First-principles data

cubic ruthenium aluminide [No. 221], C-H interstitial pair, CsCl-type structure, 108-site supercell, separation 3.38 Å, 1 shared host neighbour, C with 2 Al and 4 Ru neighbours, H with 2 Ru and 2 Al neighbours | RPBE on rescaled r²SCAN geometries (remark: not checked against measurements) | binding energy of the complex (positive if association is favoured): -0.018 eV
one Ta atom on free-standing monolayer 1H-MoS2 with two S vacancies, one in each face and as close as they can be, at 2% biaxial tension | rev-vdW-DF2 on r²SCAN+rVV10 geometries (remark: the same calculation in r2SCAN+rVV10 missed its lab check) | binding energy at the most stable site, relative to the free atom (positive = bound): 6.83 eV | saddle-point energy for passing through, measured from the free-atom limit: -4.24 eV | relative energy of the deepest site (zero: adatom on pristine sheet): -3.33 eV | energy relative to an adatom on the pristine sheet at the transition state for passing through: -0.75 eV
cubic niobium [No. 229], H-O interstitial pair, supercell of 108 sites, pair distance 4.08 Å, 1 shared host neighbour, H with 4 and O with 6 neighbouring Nb | r²SCAN (remark: not checked against measurements) | binding energy of the complex (positive if association is favoured): 0.059 eV
Ru [P63/mmc], Cl-H pair (Cl off-centre on a vacant Ru site and interstitial H), 96-site supercell, 4.85 Å apart, sharing no host neighbours, Cl beside 3 Ru, H beside 6 Ru | r²SCAN (remark: not checked against measurements; may include binding to the vacancy beside Cl) | binding energy of the complex (positive if association is favoured): -0.028 eV
one Nb atom on free-standing monolayer 1H-MoTe2 with O in place of one Te of the upper face | RPBE on r²SCAN+rVV10 geometries (remark: the same calculation in r2SCAN+rVV10 missed its lab check) | binding energy at the most stable site, relative to the free atom (positive = bound): 4.50 eV | relative energy of the deepest site (zero: adatom on pristine sheet): -2.80 eV
tetragonal copper dialuminide [No. 140], substitutional Mn-Mn pair on Cu sites, θ structure, 96-site cell, d = 4.31 Å (ideal site spacing 4.24 Å), 2 host atoms neighbouring both, moments antiparallel | RPBE on rescaled r²SCAN geometries (remark: not checked against measurements; the functionals find different magnetic states) | binding energy of the complex (positive if association is favoured): -0.057 eV
InSe monolayer, free-standing, with one top-side Se point vacancy and one Sr atom | r²SCAN+rVV10 (remark: this method missed its lab check; a lower state that displaces an atom of the sheet isn't counted) | binding energy at the most stable site, relative to the free atom (positive = bound): 3.33 eV | lowest-energy-site energy with respect to bulk strontium: -1.35 eV | relative energy of the deepest site (zero: adatom on pristine sheet): -1.87 eV
one Bi atom on free-standing monolayer 1H-MoTe2 with O in place of one Te of the upper face | r²SCAN+rVV10 (remark: this method missed its lab check) | binding energy at the most stable site, relative to the free atom (positive = bound): 0.59 eV | saddle-point energy for passing through, measured from the free-atom limit: 2.64 eV | lowest-energy-site energy with respect to bulk bismuth: 1.96 eV | E_f of the penetration transition state (μ_Bi = bulk Bi): 5.18 eV | relative energy of the deepest site (zero: adatom on pristine sheet): -0.21 eV | energy relative to an adatom on the pristine sheet at the transition state for passing through: 3.01 eV
Cr adatom on freestanding 1H-MoS₂ (monolayer, ε = 2% biaxial tension) with one S vacancy on each side, nearest to each other | rev-vdW-DF2 on r²SCAN+rVV10 geometries (remark: the same calculation in r2SCAN+rVV10 missed its lab check) | binding energy at the most stable site, relative to the free atom (positive = bound): 2.82 eV | relative energy of the deepest site (zero: adatom on pristine sheet): -1.37 eV
cubic aluminum [No. 225], defect pair of silicon and off-center fluorine, each replacing one aluminum atom,, separated by 3.27 Å, their lattice sites by 3.99 Å, 2 host atoms adjacent to both, 3 Al around F, 108-site supercell | RPBE on rescaled r²SCAN geometries (remark: the same calculation in r2SCAN missed its lab check on indium's pairs in Cu and Ag; may include binding to the vacancy beside F) | binding energy of the complex (positive if association is favoured): 0.003 eV
one Mn adatom on freestanding intact graphene with the in-plane lattice expanded by 2% biaxially | rev-vdW-DF2 on r²SCAN+rVV10 geometries (remark: the same calculation in r2SCAN+rVV10 missed its lab check; may not be converged) | binding energy at the most stable site, relative to the free atom (positive = bound): 0.33 eV | saddle-point energy for passing through, measured from the free-atom limit: 6.55 eV
NiSi [Pnma], Ge-C pair (Ge on Si's site and C off-centre on a vacant Ni site), MnP type structure, 96-site supercell, 4.18 Å apart, on lattice sites 3.48 Å apart, sharing no host neighbours, C beside 4 Si and 1 Ni | PBEsol on rescaled r²SCAN geometries (remark: not checked against measurements; may include binding to the vacancy beside C) | binding energy of the complex (positive if association is favoured): -0.015 eV